First-principles data

Task: estimate the HSE06 result for aluminum arsenite (AlAsO₃) (Pnma).
Answer: heat of formation -1.91 eV atom⁻¹

Q: What does r²SCAN give for CsTa(PO₄)₂ (C2/m)?
A: The crystallographic density D_x is 4.12 g/cm^3, the decomposition energy (negative if stable) is -26 meV atom⁻¹ and the cohesive energy of the solid is 5.87 eV atom⁻¹.